We ran GGA-PBE on AlGaP2 (space group P3m1, No. 156) and found that its theoretical density is 3.156 g/cm³, its avg. NN distance r_NN is 2.382 Å, its unit-cell edge length a is 3.884 Å, its lattice constant c is 12.78 Å and its average P-site bond length (4 nearest neighbors) is 2.384 Å. When Rh4SbAs (space group R-3m) is calculated with GGA-PBEsol, the unit-cell edge length a is 4.117 Å, the lattice constant c is 20.21 Å, the theoretical density is 10.22 g/cm³ and the avg. NN distance r_NN is 2.468 Å.